orthorhombic BOF [Pmn21] / r²SCAN / ρ_calc 2.80 g/cm³ / ΔE vs. competing phases 37 meV/atom / energy of cohesion 6.03 eV/atom
orthorhombic SrCa5Pb3 [Imm2] / HSE06 / computed band gap 0.99 eV
YB3O6 [C2], no spin / r²SCAN / cell volume per atom 11.8 Å^3/atom
monoclinic Hg2B2O5 [C2/c] / r²SCAN+rVV10 / heat of formation -1.59 eV/atom
C6H6O4N2S [Cc] / r²SCAN+D4 / magnetic moment per atom 0.00 μB/atom
Gd2BeB2C2 [Cmmm] / r²SCAN / heat of formation -0.43 eV/atom
orthorhombic NbIrSi [Pnma] / r²SCAN / ρ_calc 11.72 g/cm³ / ΔE vs. competing phases -211 meV/atom / energy of cohesion 7.01 eV/atom / electronic DOS g(E_F) 0.19 per eV per atom
monoclinic P8Cl [C2/m] / r²SCAN+rVV10 / ρ_calc 2.50 g/cm³ / ΔE vs. competing phases 31 meV/atom / energy of cohesion 3.40 eV/atom
orthorhombic LuScO3 [Ibca] / HSE06 / heat of formation -3.69 eV/atom
Fr2HfCl6 [I4/mmm] / HSEsol / heat of formation -2.11 eV/atom
tetragonal KAg2VS4 [I-42m] / r²SCAN+rVV10 / average sound velocity v_m 1.91 km/s / max. P-wave velocity V_P over all directions 4.68 km/s / min. single-crystal sound speed (all directions) 1.38 km/s / polycrystalline acoustic impedance 15.2 MRayl / amorphous limit of the lattice thermal conductivity at 300 K from the Cahill model 0.48 W m-1 K-1
Cs3K2Au5 [R-3m] / r²SCAN / cell volume per atom 35.9 Å^3/atom
rhombohedral Li3ScO3 [R-3c] / r²SCAN / ρ_calc 2.73 g/cm³ / ΔE vs. competing phases 146 meV/atom / energy of cohesion 5.03 eV/atom
orthorhombic LiFeCrF6 [Cmmm] / r²SCAN+U / ρ_calc 3.76 g/cm³
α-NiS / r²SCAN / B_0 113 GPa [expt.: bulk modulus 156 GPa (NiAs type, isothermal, powder XRD)]
hexagonal Ti2TlCBi2 [P63/mmc] / r²SCAN / ρ_calc 9.49 g/cm³ / energy of cohesion 4.37 eV/atom / electronic DOS g(E_F) 0.475 per eV per atom